First-principles data

Compound; Symmetry; Method; Volume per atom [Å3/atom]
In5GaP3As3; Cm; DFT-PBE; 27.3